DFT results

At the r²SCAN level, rhombohedral In5CuSe6S2 (R3m, No. 160) shows a density of states within about 0.4 eV of the Fermi level of 0.262 states/eV per atom.
According to optB88-vdW, rhombohedral Ti3Nb4N7 (R-3m, No. 166) has a density of states within about 0.4 eV of the Fermi level of 0.463 states/eV per atom.
According to r²SCAN+rVV10, tetragonal Co2Pt2Ni3Al7 (P4/mmm, No. 123) has a density of states within about 0.4 eV of the Fermi level of 0.430 states/eV per atom.
At the GGA-PBEsol level, tetragonal NbW5Mo2 (P4_2/mmc, No. 131) shows a density of states within about 0.4 eV of the Fermi level of 0.472 states/eV per atom, a shear modulus (Hill average) of 145.5 GPa, a Young's modulus (Hill average) of 375.0 GPa, a highest zone-centre vibration of the computed cell of 280.5 cm⁻¹, an energy relative to the I4/mmm order of 1.972 meV/atom and a Poisson's ratio (Hill average) of 0.289.
According to r²SCAN, orthorhombic Sr2PdLiAs2 (Amm2, No. 38) has a density of states within about 0.4 eV of the Fermi level of 0.477 states/eV per atom.
At the GGA-PBEsol level, rhombohedral Cr3Mo3Si2 (R-3, No. 148) (+2% uniaxial strain parallel to [1-100]) shows a density of states within about 0.4 eV of the Fermi level of 0.629 states/eV per atom, an energy relative to the unstrained cell of 5.340 meV/atom and a uniaxial stress, positive in tension of 6.600 GPa.
At the v2-sregTM level, monoclinic Ca5Au2 (C2/c, No. 15) (-3.6% uniaxial strain parallel to [010]) shows a density of states within about 0.4 eV of the Fermi level of 0.834 states/eV per atom.
At the GGA-PBEsol level, rhombohedral TiWCo9Cu (R3m, No. 160) (+1.5% uniaxial strain parallel to [1-100]) shows a density of states within about 0.4 eV of the Fermi level of 1.095 states/eV per atom, a spin polarisation near the Fermi level of -46.46 %, a largest spin moment on one atom of 1.366 μB, an energy relative to the unstrained cell of 2.137 meV/atom and a uniaxial stress, positive in tension of 4.095 GPa.
According to r²SCAN, cubic LaRu4Sb12 (Im-3, No. 204) (+0.75% uniaxial strain parallel to [001]) has a density of states within about 0.4 eV of the Fermi level of 0.507 states/eV per atom, an energy relative to the unstrained cell of 0.765 meV/atom and a uniaxial stress, positive in tension of 1.389 GPa.
According to r²SCAN, monoclinic Y4Pb3Si5 (C2, No. 5) has a density of states within about 0.4 eV of the Fermi level of 0.409 states/eV per atom.
According to rVV10, Sr8Ir4CoPt3 (R3m) has a density of states within about 0.4 eV of the Fermi level of 0.761 states/eV per atom, a spin polarisation near the Fermi level of -13.67 % and a largest spin moment on one atom of 1.361 μB.
According to SCAN, cubic Zr3P4 (I-43d, No. 220) has a density of states within about 0.4 eV of the Fermi level of 0.189 states/eV per atom.
According to GGA-PBEsol, cubic PrAg7O12 (Im-3, No. 204) (+1.5% uniaxial strain parallel to [110]) has a density of states within about 0.4 eV of the Fermi level of 0.347 states/eV per atom, an energy relative to the unstrained cell of 0.996 meV/atom and a uniaxial stress, positive in tension of 1.888 GPa.
According to MS1, orthorhombic RuIrO4 (Pmn2_1, No. 31) has a density of states within about 0.4 eV of the Fermi level of 0.437 states/eV per atom.
According to LDA, hexagonal Y3NiLiCuAl3 (P-62c, No. 190) has a density of states within about 0.4 eV of the Fermi level of 0.801 states/eV per atom.
At the HSE06 level, Zr5CdPb3 (P63/mcm) (+1% biaxial strain in the (0001) plane) shows a density of states within about 0.4 eV of the Fermi level of 0.591 states/eV per atom.
At the GGA-PBEsol level, Nb2CrFe3 (P63/mmc) shows a density of states within about 0.4 eV of the Fermi level of 1.354 states/eV per atom, a spin polarisation near the Fermi level of -11.36 %, a shear modulus (Hill average) of 99.71 GPa, a Young's modulus (Hill average) of 263.7 GPa, an elastic constant C11 of 401.5 GPa and an elastic constant C12 of 190.1 GPa.
According to GGA-PBEsol, rhombohedral Nb7Ni6 (R-3m, No. 166) (at a pressure of 20 GPa) has a density of states within about 0.4 eV of the Fermi level of 0.918 states/eV per atom.
At the r²SCAN level, tetragonal BaNb5O8 (P4/m, No. 83) ((001)-plane biaxial strain: -0.75%) shows a density of states within about 0.4 eV of the Fermi level of 0.163 states/eV per atom, an energy relative to the unstrained cell of 1.864 meV/atom and a mean in-plane stress, positive in tension of -3.224 GPa.
According to revTPSS, trigonal In2FeCo9N3 (P-3m1, No. 164) has a density of states within about 0.4 eV of the Fermi level of 0.641 states/eV per atom, a spin polarisation near the Fermi level of -53.38 % and a largest spin moment on one atom of 3.158 μB.
Experimentally, unstrained Co (phase not stated) has an ordered moment of 1.71 μB (for Co, spin moment, 3d plus 4s, neutron diffraction). At the HISS level, ε-cobalt (P4_132, No. 213) ((001)-plane biaxial strain: -1.2%) shows a density of states within about 0.4 eV of the Fermi level of 0.246 states/eV per atom, a spin polarisation near the Fermi level of -30.45 % and a largest spin moment on one atom of 2.032 μB.
According to revTPSS, monoclinic Re3WTe2S2Se4 (Pm, No. 6) has a density of states within about 0.4 eV of the Fermi level of 0.381 states/eV per atom.
At the LDA level, orthorhombic tantalum disilicide (Pnma, No. 62) (using the MoSi2 cell parameters) shows a density of states within about 0.4 eV of the Fermi level of 0.483 states/eV per atom.
According to GGA-PBEsol, orthorhombic Ga2Sn4BiAs (Aem2, No. 39) ((001)-plane biaxial strain: +3.6%) has a density of states within about 0.4 eV of the Fermi level of 0.201 states/eV per atom, an energy relative to the unstrained cell of 13.38 meV/atom and a mean in-plane stress, positive in tension of 1.813 GPa.
According to GGA-PBEsol, trigonal U4ReOsAl6 (P-3m1, No. 164) (uniaxially strained by +4.5% along [0001], zero transverse strain) has a density of states within about 0.4 eV of the Fermi level of 1.621 states/eV per atom, a spin polarisation near the Fermi level of 44.74 %, a largest spin moment on one atom of 1.885 μB, an energy relative to the unstrained cell of 24.38 meV/atom and a uniaxial stress, positive in tension of 9.438 GPa.
According to AM05, orthorhombic BaSrMg5Cd5 (Pmmm, No. 47) has a density of states within about 0.4 eV of the Fermi level of 0.506 states/eV per atom.
At the AM05 level, rhombohedral Pd3Te8 (R-3, No. 148) shows a density of states within about 0.4 eV of the Fermi level of 0.528 states/eV per atom.
At the r²SCAN level, RhNiCu2Al4 (Imma) shows a density of states within about 0.4 eV of the Fermi level of 0.290 states/eV per atom and an energy relative to the Amm2 order of 0.048 meV/atom.
According to LDA, tetragonal HfFe4Al8 (I4/mmm, No. 139) has a density of states within about 0.4 eV of the Fermi level of 0.574 states/eV per atom, a spin polarisation near the Fermi level of -10.09 %, a largest spin moment on one atom of 1.122 μB, a magnetocrystalline anisotropy (positive for an easy axis) of -0.122 meV/atom, a magnetocrystalline anisotropy per volume (positive for an easy axis) of -1.478 MJ/m³ and an orbital moment of the most magnetic element of 0.030 μB.
According to TM, hexagonal NpAlGa (P6/mmm, No. 191) ((0001)-plane biaxial strain: +3.6%) has a density of states within about 0.4 eV of the Fermi level of 1.210 states/eV per atom, a spin polarisation near the Fermi level of 32.53 % and a largest spin moment on one atom of 3.843 μB.
According to GGA-PBEsol, orthorhombic MnAu5 (Pmmn, No. 59) (non-spin-polarized) (remark: doubtful: it relaxed to a cell whose proportions differ from the given one's by over 8%) has a density of states within about 0.4 eV of the Fermi level of 1.369 states/eV per atom and an energy relative to the ferromagnetic start of 1912 meV per Mn atom.
At the r²SCAN+rVV10 level, monoclinic NbSn3S2Se6 (P2/m, No. 10) shows a density of states within about 0.4 eV of the Fermi level of 0.222 states/eV per atom.